## RbNaH2O2 (Pm), -3% uniaxial strain along [001], other dimensions held
HSE06@PBE results
theoretical smallest direct gap: 4.379 eV

## triclinic Al2GaInSb4 (P1, triclinic), 58% unlike-species pairs, P1 ordering
PET-MAD-S 1.6 (machine-learned potential) results
formation energy: -0.2 eV/atom

## hexagonal TlInCu2Co2 (P-6m2, hexagonal)
DFT-LDA results
magnetic moment: 0.4 μB/atom

## trigonal LuF3 (P-3c1, trigonal), uniaxial [0001] strain of +2.4%
MACE-MPA-0 (machine-learned potential) results
volume: 11 Å³/atom